Within r²SCAN+rVV10, CsCoO₂ in Cmcm, No. 63 is found to have a mass density of 4.33 g/cm3, an energy above the lowest-energy combination of other phases of 39 meV per atom and a cohesive energy E_c of 4.32 eV/atom.